CaMg$_{11}$Pd intermetallic in C2/m, neutral Ca vacancy, 52-atom host supercell
functional: HISS
density of states N(E) averaged over approximately E$_F$ ± 0.4 eV: 0.395 states/eV per atom

Ru6IrAg in P4/mmm, Pt substituting for Ag, 1 in 4
functional: BLYP
density of states N(E) averaged over approximately E$_F$ ± 0.4 eV: 1.167 states/eV per atom

barium iridium phosphide (BaIrP) in P2$_1$3, neutral Xe interstitial defect, 48-atom host supercell
functional: HSE
density of states N(E) averaged over approximately E$_F$ ± 0.4 eV: 0.224 states/eV per atom

hafnium titanium silicide (Hf$_2$TiSi$_2$) in C2/m
functional: rev-vdW-DF2
density of states N(E) averaged over approximately E$_F$ ± 0.4 eV: 0.667 states/eV per atom